First-principles data

OH-terminated amorphous SiO2 (4.1 OH nm⁻²), bis(ethylcyclopentadienyl)ruthenium adsorbed on a full inhibitor layer of acetic acid (bound by AcOH + OH* → C2H3O2* + H2O; 3.4 per nm²), 1.45 nm² cell by HSE06-D3(BJ)//r2SCAN+rVV10 (remark: not checked against measurements; one patch of a glass that a learned potential made; the slab has a lower form) -> molecular adsorption energy, E(surface + molecule) − E(surface) − E(molecule) -0.85 eV